First-principles data

1. V_O–2H complex near the Al2O3/As-terminated In0.5Ga0.5As(001) interface, a-Al2O3 region, 1.0 Å from interface 1 (top face of As-terminated In0.5Ga0.5As(001) facing Al2O3): TASK (remark: one site in one model; shallow levels aren't counted; includes a wider rearrangement of the stack) equilibrium trap charge state with the Fermi level at Ev of In0.5Ga0.5As 0.00 e, most stable defect charge when the Fermi energy is at the bottom of the In0.5Ga0.5As conduction band -2 e